[HSE06 hybrid DFT] SrV2O5 [Pmmn]: calculated band gap = 3.23 eV
[HSE06 hybrid DFT] CaGa2Ge2O8 [C2/c]: calculated band gap = 5.05 eV
[an optimally tuned hybrid with spin-orbit coupling] ordered Ga0.875Al0.125P [F-43m]: calculated band gap = 2.38 eV
[HSE06 with spin-orbit coupling] KTlZrS3 [P2_1/m]: calculated band gap = 1.68 eV